First-principles data

With HSE06, we obtain for near-interfacial V_O in an amorphous HfO2/InGaZnO4 bilayer, both layers amorphous (a-HfO2 side, 3.1 Å from interface 1, site with 3 Hf nearest neighbors) (remark: one site in one model) a net spin polarization N↑ − N↓ in charge state +2 of 0.00 μB and a shortest Hf-Hf distance across the vacancy in charge state +2 of 3.77 Å.

Calculations on the etch step *NH2 + *NH → *N + NH3(g) (NH3 forming from NH2 and a neighbouring NH; once the site has reacted with 3 HCl) on bare (10-10)-oriented GaN substrate (0.99 nm² supercell) with transition-state theory on RPBE//r²SCAN+rVV10 (remark: not checked against measurements; the initial surface may have a lower form; the products lie above the transition state) yield a log₁₀[k(25 °C)/s⁻¹] for the barrier-crossing step of -33.2, a log₁₀[k(250 °C)/s⁻¹] for the barrier-crossing step of -12.9 and a log₁₀[k(600 °C)/s⁻¹] for the barrier-crossing step of -2.1.

Calculations on the elementary step Mo(C2H4)I3* + * → MoI3* + C2H4* on Mo(110) with harmonic transition-state theory on rev-vdW-DF2 (remark: this method missed its lab check on barriers; a bond is so stretched that an adsorbate may be little more than its pieces; the barrier may be far too high, as the path may not begin at the reactant's lowest pose; only an estimate, as no saddle converged) yield a 300 °C reverse rate constant per site at unit coverages, log10(k/s⁻¹) of 4.8.

With PBE0-D3(BJ)/SMD//B3LYP-D4, we obtain for the aqueous cleavage of the Si-Si bond of SiH(OSiH3)(SiH3)-SiH3 (a cluster model of silicon's native oxide) by F⁻ (3 further explicit waters, etchant at 1 mol/L, associative path) (remark: this method missed its lab check; B3LYP-D4 and ωB97M-V disagree, so the saddle may be misplaced) a Δ‡G at 25 °C (greatest increase from the reactants or any preceding local minimum) of 75.8 kJ/mol and a log10 k (Eyring, per bond, k in s⁻¹, 25 °C, 1 M etchant) of -0.5.

Calculations on the etch step CH3F(g) → CH3 (on 1 O) + F (on 1 Ti) (CH3F breaking its C-F bond) on clean rutile TiO2(110) surface (surface unit cell of 1.15 nm²) with r²SCAN+rVV10 (remark: sensitive to the slab's thickness) yield a fluorine-carbon distance in the transition-state geometry, for the bond that breaks of 1.98 Å and a ν_imag of the transition state (lower bound) of 630 1/cm.

With RPBE ΔSCF on r²SCAN+rVV10 geometries, we obtain for a C atom (in C4H10Ga; bonded to 3 H and C; one of 2 alike) of reacted GaEt3 (split into C4H10Ga (on Co) and C2H5 (on Co)) on bare Co(0001) (coverage 1.19 per nm²) (remark: not checked against measurements; other products may be lower) a C 1s XPS chemical shift from C bound to 3 H and one C in gas-phase Ga(C2H5)3, with the work function of the surface before adsorption added of -1.05 eV.

Calculations on an In atom (neighbours O at 2.08, 2.08, 2.15 and 2.20 Å; H at 1.82 Å; nearest metal In at 3.17 Å; 1.82 Å from the defect) at interstitial H (charge -1; as H on metal; nearest metals In at 1.8 Å, Ga at 2.7 Å, Zn at 2.9 Å, Ga at 2.9 Å and In at 2.9 Å) in a-InGaZnO4 (cooling rate 3 K/ps) with r²SCAN (remark: not checked against measurements; a learned potential made the glass; usually not the lowest form at this charge; includes a lasting rearrangement of the glass; without the cell's charged background, about 0.2 eV higher per unit of positive charge; with the core hole its sign may differ) yield an initial-state In 1s core-level shift (CLS) from the mean In binding energy in the defect-free film of -0.11 eV and an initial-state In 1s core-level binding energy shift relative to the same atom in the defect-free structure of -0.13 eV.

With B2GP-PLYP-D3(BJ)//ωB97X-D3(BJ), we obtain for the gas-phase dissociative ionization e⁻ + TaFCl4 → TaCl4⁺ + F + 2 e⁻ (remark: not checked against measurements) an E_th (thermochemical, 0 K) of 12.42 eV.

Calculations on the wet-etch reaction in which aqueous HF2⁻ breaks the Si-Si bond of silicon modeled as a Si(SiH3)3-SiH3 cluster (associative pathway, 3 additional explicit waters, etchant concentration 1 mol/L) with LC-ωPBE-D3(BJ)/SMD//B3LYP-D4 (remark: this method missed its lab check) yield a ΔG_RC relative to isolated reactants (T = 25 °C) of 31.6 kJ/mol, a relative Gibbs free energy of TS1 (Si-F bond forming and 2 H transfers, 25 °C, separated reactants set to zero) of 84.2 kJ/mol, a G_rel of the intermediate (adduct, 25 °C, separated reactants as reference) of 82.1 kJ/mol, a free energy of the second transition state (Si–Si bond breaking with hydrogen transfer) with respect to the isolated reactants at 25 °C of 151.5 kJ/mol and a product-complex free energy at 25 °C, referenced to the free reactants of -9.3 kJ/mol.

With r²SCAN+rVV10, we obtain for a 4-atom Cu cluster on TiN(111), with a full layer of O in the places of the next N, and H on one O in three (not reacted with the substrate) (remark: this method missed its lab check; an idealized termination; the flat form isn't level) an energy of the heaped or upright form less the flat-lying form of -1.45 eV.

With r²SCAN on r²SCAN+rVV10 geometries, we obtain for an O vacancy at the 180° domain boundary on the (100) plane in polar Pca2₁ ZrO2 (with the tetragonal pattern reversed and the polar layers in register, charge +2, defect at (0.25, 0.75, 0.25) of the non-polar parent's cell, 3-fold O site, one defect per 51 Å² of wall) (remark: not checked against measurements; uncorrected for its images' field, which can attract the wall) an abs(E_domain 1 − E_domain 2) of the defect of 0.000 eV.

Calculations on substitutional Mg on the Cu site in cuprite (red copper oxide) (q = +1) with r²SCAN (remark: such values missed their lab check, which had only other elements) yield a defect-induced change in the 2p binding energy of one copper atom 3.6 Å from the center of the defect (initial-state model, relative to the perfect crystal) of 0.29 eV, a defect-induced change in the 2p binding energy of one copper atom 4.3 Å from the center of the defect (initial-state model, relative to the perfect crystal) of 0.69 eV, a defect-induced change in the 2p binding energy of one copper atom 4.4 Å from the center of the defect (initial-state model, relative to the perfect crystal) of 0.66 eV, a ΔE_B(Cu 2p) relative to the perfect crystal (initial state, mean of 2 atoms 4.7 Å from the defect centre) of 0.65 eV and a defect-induced change in the 2p binding energy of one copper atom 5.7 Å from the center of the defect (initial-state model, relative to the perfect crystal) of 1.02 eV.

With rev-vdW-DF2, we obtain for the reaction CoCp(CO)2* → Co(cyclo[CCHCHCHCH])(CO)2* + H* on Si-terminated CoSi2(111) precovered with 1.3 Co(Cp) per nm² (1.49 nm² cell) (remark: this method puts whole depositions too far uphill; an adsorbed state may be short-lived) a reaction energy with each species adsorbed separately of -0.09 eV.

Calculations on an In atom (bonded to 5 O; 3.59 Å from the defect) at interstitial H (charge -1; as H on metal; nearest metals In at 1.7 Å, Zn at 2.4 Å, Zn at 2.4 Å, Zn at 2.5 Å and In at 2.8 Å) in amorphous In-Ga-Zn-O (In:Ga:Zn = 3:1:2) with LAK on r²SCAN geometries (remark: such values missed their lab check, which had only other elements; a learned potential made the glass; usually not the lowest form at this charge) yield an indium-115 quadrupolar coupling C_Q of -246 MHz.

Calculations on the gas-phase reaction Ru(cyclo[CHCHCHCHN])(EtCp) + Si(NH2)4 → Ru(EtCp)(NH2) + Si(NH2)3(cyclo[NCHCHCHCH]) (second reactant: a molecular model of an amino group; surface modeled: silicon nitride) with transition-state theory with Eckart tunneling on ωB97M-V//ωB97X-D3(BJ) (remark: not checked against measurements; in ωB97M-V at 300 °C it's limited by the products' separation, so only an upper bound) yield a log10(k_∞/k_coll) at 100 °C of -25.7, a log10(k_∞/k_coll) at 200 °C of -19.9, a log10(k_∞/k_coll) at 300 °C of -16.2 and a log10(k_∞/k_coll) at 400 °C of -14.0.

With ωB97M-V/C-PCM//B3LYP-D4, we obtain for H2PO4⁻-assisted hydrolysis of the Si–N bond in Si(NH2)2(OH)-NHSiH3 (a silicon nitride cluster model) in aqueous solution (associative pathway, 3 additional explicit waters, etchant concentration 1 mol/L) (remark: this method missed its lab check; in ωB97M-V/SMD it lies below a neighboring minimum, so is no barrier from that side) a ΔG‡ of TS4 (H transfer) measured from the separated reactants at 25 °C of -5.5 kJ/mol.

With HSE06-D3(BJ)//r²SCAN+rVV10, we obtain for the reaction O-H* + SiH4 → O-SiH3* + H2 (first ligand exchange) on a-SiO2 with 4.1 OH/nm² (surface cell area 1.45 nm²) (remark: not checked against measurements; one patch of a glass that a learned potential made) an adsorption energy prior to reaction, negative for binding of -0.41 eV, a ΔE_rxn from the separated reactants to the separated products of -0.78 eV, a best-site reaction energy including product desorption, from separated reactants to separated products (best of the sites found) of -0.96 eV, an E(adsorbed products) − E(separated reactants), before desorption of -0.84 eV and an E_des of the gaseous product of 0.05 eV.

Calculations on Ru(PF3) adsorbed on the Ru(0001) surface precovered with 5.9 × 10^14 P atoms/cm² (1.02 nm² surface supercell) with rev-vdW-DF2 (remark: this method missed its lab check on clean surfaces; the surface itself rearranges) yield an E_form using solid Ru and HF, PH3 and H2 gases as references of -2.67 eV.

With r²SCAN+rVV10, we obtain for the TaN/GaN/TaN stack in short circuit ((0001)-oriented wurtzite film, N-terminated (111) electrodes) (thickness: 8 cation planes, electrodes: TaN (B1) strained to the film, model: abrupt single-domain, plane numbering: along P) (remark: not checked against measurements; an electrode reconstructed) a DOS(E_F) of cation plane 7 of 0.0026 per eV per cation and a DOS(E_F) of cation plane 8 of 0.018 per eV per cation.

With rev-vdW-DF2, we obtain for Ta(NH2)Cl2* → Ta(NH2)Cl* + Cl* on the N-terminated ε-TaN(10-11) surface (remark: this method missed its lab check) an activation energy from the adsorbed reactant of 0.15 eV.

With r²SCAN ΔSCF on r²SCAN+rVV10 geometries, we obtain for a Si atom (in C3H9Si; bonded to 3 C, and to N of the surface) of the adsorbed product of the step SiMe3(NMe2) → SiMe3* + NMe2* on bare (10-10) face of AlN (adsorption density 1.08 nm⁻²) (remark: not checked against measurements; the product may have lower forms) a Si 2p3/2 core-level shift relative to Si bonded to N and 3 C in gas-phase SiMe3(NMe2) of -0.10 eV, an initial-state part of the Si 2p3/2 shift (relative to Si bonded to N and 3 C in gaseous SiMe3(NMe2)) of 1.19 eV and a final-state (screening) part of the Si 2p3/2 shift (relative to Si bonded to N and 3 C in gaseous SiMe3(NMe2)) of -1.29 eV.

With PBEsol at r²SCAN's lattice, we obtain for substitutional N on the O site adjacent to substitutional Si on the Hf site in monoclinic hafnium(IV) oxide (charge -1, at a 4-fold site of O, C1 symmetry, local vibrational mode: the 2nd highest of 2) (remark: its lab check passed, but had no case like this; may lie within the host's longitudinal optical band) a vibrational frequency in the harmonic approximation of 812 1/cm.

Calculations on atomic Si on the Si-terminated Mo3Si(110) surface (1.35 nm² surface supercell) with optB88-vdW//rev-vdW-DF2 (remark: not checked against measurements) yield an E_form per adsorbate (mean, 0.7 nm⁻², reference states SiH4(g), H2(g)) of -0.39 eV, an E_form per adsorbate (mean, 3.0 nm⁻², reference states SiH4(g), H2(g)) of -0.37 eV, an E_form per adsorbate (mean, 5.9 nm⁻², reference states SiH4(g), H2(g)) of -0.33 eV, an E_form per adsorbate (mean, 8.9 nm⁻², reference states SiH4(g), H2(g)) of -0.22 eV, an E_form per adsorbate (mean, 11.8 nm⁻², reference states SiH4(g), H2(g)) of -0.14 eV and an E_form per adsorbate (mean, 14.8 nm⁻², reference states SiH4(g), H2(g)) of -0.07 eV.

With transition-state theory on optB88-vdW//r²SCAN+rVV10, we obtain for SnCl4 adsorbed on Si(100)-(2×1), with one H on each dimer atom (1.18 nm² cell, gas at 10 Pa) (remark: not checked against measurements) a log10(equilibrium coverage) of the molecularly adsorbed species at 250 °C, as a fraction of sites and with reactions neglected of -8.1.

With PBE0-D3(BJ)/SMD//B3LYP-D4 with 12 explicit outer waters, we obtain for the dissociation of [NbOF(OH)3(H2O)]⁻ into [NbOF(OH)4]²⁻ and H⁺ in water (remark: the same calculation in ωB97M-V/SMD missed its lab check; the method's mean absolute error on like measurements is 2.2 log units) a negative base-10 logarithm of the acid dissociation constant at 25 °C of 6.5.

With LDA, we obtain for erbium-doped HfO2 in the polar Pca2_1 phase, Er on 12.5% of cation sites with compensating V_O on 3.12% of O sites (stress-free, Hf28Er4O62 SQS supercell, one configuration) (remark: not checked against measurements) an a-axis length of 5.185 Å, a lattice constant b of 5.013 Å and a unit-cell edge c of 5.057 Å.

With scalar-relativistic CCSD(T), we obtain for an isolated pair of neutral Na and P atoms (lowest electronic state found, spin-unrestricted) (remark: unlike r2SCAN's) a number of spin-up minus spin-down electrons with the atoms 0.15 Å apart of 0.00 and a number of spin-up minus spin-down electrons with the atoms 1.6 Å apart of 0.00.

With PBE0-D3(BJ)/SMD//B3LYP-D4, we obtain for the aqueous cleavage of the B-N bond of B(OH)2-NHB(NH2)2 (a cluster model of boron nitride) by H3PO4 (associative pathway, 3 additional explicit waters, etchant concentration 1 mol/L) (remark: this method missed its lab check) a ΔG_RC relative to isolated reactants (T = 25 °C) of -3.1 kJ/mol, a Gibbs free energy change at 25 °C from the separated reactants to transition state 1 (B-O bond-forming step) of 36.8 kJ/mol, a free energy of intermediate 1 (adduct) at 25 °C with respect to the separated reactants of 17.9 kJ/mol, a relative Gibbs energy of TS2 (hydrogen transfer, 25 °C, separated reactants as zero) of 20.8 kJ/mol, a Gibbs energy ΔG of the 2nd intermediate (addition complex) relative to the infinitely separated reactants at 25 °C of -4.4 kJ/mol and a free energy at 25 °C of the third activated complex (cleavage of the B-N bond) with the separated reactants taken as zero of 17.2 kJ/mol.

Calculations on Si–O bond hydrolysis of the low-k SiCOH model cluster Si(CH3)(OH)2-OSi(OH)3 in liquid water (in neat water with 3 additional explicit waters, associative route) with ωB97M-V/SMD//B3LYP-D4 (remark: this method missed its lab check) yield a ΔG_RC relative to isolated reactants (T = 25 °C) of 3.4 kJ/mol, a G_rel of the intermediate (adduct, 25 °C, separated reactants as reference) of 101.6 kJ/mol and a product-complex free energy at 25 °C, referenced to the free reactants of 22.6 kJ/mol.

With GGA-PBEsol, we obtain for Ir on a lattice site in fcc copper (remark: this method missed its lab check) a diagonal component of the isotropic elastic dipole tensor, P_11 = P_22 = P_33 (positive for lattice expansion) of 3.9 eV.

With r²SCAN, we obtain for O interstitial at the coincidence-site-lattice interface between B20 CoSi(001) and Ti-terminated TiN(111) (interfacial solute density of one atom per 1.15 nm², 6:15 surface cells in coincidence at 0°, TiN side strained by 1.5% and -2.4%) (remark: this method missed its lab check; an idealized interface, with no sites tried inside the TiN; may not be fully relaxed; the host has moments that may be an artifact; the interface was relaxed in a higher electronic state; the conductor would break within itself first) a Rice-Wang strengthening energy per solute atom (positive = strengthening, negative = embrittling), solute remaining on the TiN surface of -2.70 eV and a change in interfacial work of separation ΔW_sep per area, solute on the TiN side after fracture of -0.38 J/m2.

Calculations on randomly placed Cl atoms on N sites in ZrN (space group Fm-3m) (5.8 per 100 lattice sites, or 12% of the N sites) with GGA-PBEsol yield a r.m.s. atomic displacement √⟨u²⟩ relative to the lattice sites of 0.15 Å and a largest principal strain against the perfect crystal at equal volume (in any cell, uncertain by up to 2 points) of 0.5 %.